First-principles data

r²SCAN+rVV10 gives AgBiTe (space group C2/m) a density of 8.31 g/cm³, an energy above competing phases of 101 meV/atom, a cohesive energy of 2.79 eV/atom and a states at Fermi level of 0.19 per eV per atom.
a search for surface states (r²SCAN) gives ordered AgIn₀.₅Ga₀.₅Se₀.₅S₁.₅ (space group P1) (remark: may differ on a face or cut of like energy) a calculated reach of empty surface states into the gap of 0.00 eV, a calculated reach of filled surface states into the gap of 0.00 eV and a calculated part of the gap that surface states fill of 0.00 eV.
r2SCAN gives a (113) slab of Nb₅Cu (space group Cmmm) a surface energy of 2.14 J/m2.
r2SCAN gives a (100) slab of CuAsSe (space group Pbcn) a surface energy of 0.35 J/m2.